the reaction WOCl4* + Si* → WOCl3* + SiCl* on Si-terminated tetragonal WSi2(112); optB88-vdW//rev-vdW-DF2 (remark: the same calculation in rev-vdW-DF2 missed its lab check; the saddle has no imaginary mode on a rigid slab; the barrier may be far too high, as the path may not begin at the reactant's lowest pose); barrier height from the separately adsorbed reactants 0.56 eV
zinc-blende SiGe (space group F-43m), Y on Si's site, an ordered alloy, in its lowest form at each charge; HSE06 (remark: not checked against measurements); (0/1-) thermodynamic transition level above the valence band edge 0.33 eV; pressure coefficient of ε(0/-1) − E_V -24 meV/GPa; pressure coefficient of the energy separation from the (0/-1) level up to the CBM 6 meV/GPa
the aqueous equilibrium [Ga(H2O)6]³⁺ + C2H3N3 ⇌ [Ga(C2H3N3)(H2O)5]³⁺ + H2O, ligand, in any protonation state: 1,2,4-triazole; r2SCAN-D4/SMD//B3LYP-D4 with no outer waters (remark: the same calculation in ωB97M-V/SMD missed its lab check; the method's mean absolute error on like measurements is 8.8 log units); log10 of the stability constant at 25 °C 1.7
hydrogen abstraction from H2O* by acac*, yielding OH* and Hacac*, on Ir(211), Hacac: acetylacetone (enol), acac: acetylacetonate; harmonic transition-state theory on RPBE//rev-vdW-DF2; log10 of the forward rate constant in site⁻¹ s⁻¹ at 200 °C and unit coverages 8.5; log10 of the forward rate constant in site⁻¹ s⁻¹ at 300 °C and unit coverages 9.1; log10 of the forward rate constant in site⁻¹ s⁻¹ at 400 °C and unit coverages 9.5; log10(k_rev/s⁻¹) at 300 °C, per site at unit coverages 11.1
C2H4 adsorbed on Si-terminated Mo3Si(110); rev-vdW-DF2; zero-point energy change on adsorption (ΔZPE) 0.05 eV; net QTAIM charge on the adsorbate -0.58 e; adsorbate-induced work function change, one adsorbate per 1.35 nm² -0.25 eV; highest unscaled harmonic adsorbate frequency ω_max 3089 cm^-1
amorphous InGaZnO4 with one O atom replaced by N, O site originally coordinated by Zn (1.91 Å) and three In (2.09, 2.18 and 2.27 Å); HISS (remark: a learned potential made the glass; not checked against measurements, and a related check on crystals missed; a single hole may be bound too weakly; one site in one model); effective electron–electron correlation energy U 0.80 eV
cleavage of hydrogen from surface-bound Ti(CH3), with Ti(CH2) and H both staying adsorbed, on Al3Ti(110) terminated by aluminum; RPBE//rev-vdW-DF2 (remark: the barrier may be too low, as DFT didn't follow the whole path); E_TS − E_IS, with the adsorbed reactant as initial state 0.86 eV
the reaction SiC* → C* + Si* on Ru(0001); optB88-vdW//rev-vdW-DF2 (remark: not checked against measurements); ΔE_rxn (species adsorbed separately) -0.31 eV